Simulation summary

With PBE0-D3(BJ)//ωB97X-D3(BJ), we obtain for the gas-phase ion-pair formation e⁻ + TiF4(thf) → TiF3(thf)⁺ + F⁻ + e⁻ (thf: tetrahydrofuran) (remark: not checked against measurements) a thermochemical threshold at 0 K of 8.70 eV.

With B2GP-PLYP-D3(BJ)//ωB97X-D3(BJ), we obtain for the gas-phase dissociative ionization e⁻ + Co(acac) → Co⁺ + acac + 2 e⁻ (acac: acetylacetonato) (remark: not checked against measurements; spin-contaminated; an electronic state is unsure) a thermochemical threshold at 0 K of 10.69 eV.

With B2GP-PLYP-D3(BJ)//ωB97X-D3(BJ), we obtain for the OsO$_2$Cl⁻ + Cl dissociation channel of electron attachment to an isolated OsO$_2$Cl$_2$ molecule (remark: not checked against measurements) a thermochemical threshold at 0 K of -0.09 eV.

With PBE0-D3(BJ)//ωB97X-D3(BJ), we obtain for the gas-phase dissociative ionization e⁻ + MoCpH(CO)2 → MoH(CO)2 + Cp⁺ + 2 e⁻ (remark: not checked against measurements; a ground state's spin is unsure) a thermochemical threshold at 0 K of 12.48 eV.

Calculations on the gas-phase ion-pair dissociation e⁻ + C$_2$H$_5$Br → CH$_2$BrCH$_2$⁺ (rearranged) + H⁻ + e⁻ (parent molecule: bromoethane) with ωB97M-V//ωB97X-D3(BJ) (remark: not checked against measurements) yield a thermochemical threshold at 0 K of 11.02 eV.

Calculations on the gas-phase dissociative ionization e⁻ + Ru(CO)4(SMe2) → Ru(CO)4⁺ + Me2S + 2 e⁻ with ωB97M-V//ωB97X-D3(BJ) (remark: not checked against measurements; far from the other functionals) yield a thermochemical threshold at 0 K of 8.20 eV.

Calculations on the gas-phase dissociative electron attachment e⁻ + SnF4(PMe3) → SnF4⁻ + PMe3 with r2SCAN-D4//ωB97X-D3(BJ) (remark: not checked against measurements) yield a thermochemical threshold at 0 K of -1.03 eV.

With PBE0-D3(BJ)//ωB97X-D3(BJ), we obtain for the gas-phase DI process e⁻ + PtBr$_2$(CO) → 2e⁻ + PtBr$_2$⁺ + CO (remark: not checked against measurements; a ground state's spin is unsure) a thermochemical threshold at 0 K of 11.80 eV.

Calculations on the gas-phase ion-pair formation e⁻ + GeMe2(NH2) → GeMe(NH2)⁺ + CH3⁻ + e⁻ with r2SCAN-D4//ωB97X-D3(BJ) (remark: not checked against measurements) yield a thermochemical threshold at 0 K of 9.63 eV.

With B2GP-PLYP-D3(BJ)//ωB97X-D3(BJ), we obtain for the gas-phase dissociative electron attachment e⁻ + GeMe3(vinyl) → GeMe3 + C2H3⁻ (remark: not checked against measurements) a thermochemical threshold at 0 K of 3.20 eV.

With B2GP-PLYP-D3(BJ)//ωB97X-D3(BJ), we obtain for the gas-phase dissociative electron attachment e⁻ + YH2(NH2) → YH2 + NH2⁻ (remark: not checked against measurements) a thermochemical threshold at 0 K of 3.71 eV.

Calculations on the gas-phase dissociative electron attachment e⁻ + MgCpBr → MgCp⁻ + Br with B2GP-PLYP-D3(BJ)//ωB97X-D3(BJ) (remark: not checked against measurements) yield a thermochemical threshold at 0 K of 3.32 eV.

Calculations on the gas-phase dissociative electron attachment e⁻ + BMeI → BMe + I⁻ with PBE0-D3(BJ)//ωB97X-D3(BJ) (remark: not checked against measurements) yield a thermochemical threshold at 0 K of -0.16 eV.

With r2SCAN-D4//ωB97X-D3(BJ), we obtain for the gas-phase dissociative electron attachment e⁻ + SiCl2(OtBu) → SiCl2 + OtBu⁻ (remark: not checked against measurements) a thermochemical threshold at 0 K of 1.51 eV.

With PBE0-D3(BJ)//ωB97X-D3(BJ), we obtain for the gas-phase dissociative electron attachment e⁻ + Co(NH2)(chd) → Co(chd)⁻ + NH2 (chd: 1,3-cyclohexadiene) (remark: not checked against measurements; a ground state's spin is unsure) a thermochemical threshold at 0 K of 2.91 eV.

Calculations on the gas-phase dissociative ionization e⁻ + PtF → Pt + F⁺ + 2 e⁻ with PBE0-D3(BJ)//ωB97X-D3(BJ) (remark: not checked against measurements; a ground state's spin is unsure) yield a thermochemical threshold at 0 K of 20.86 eV.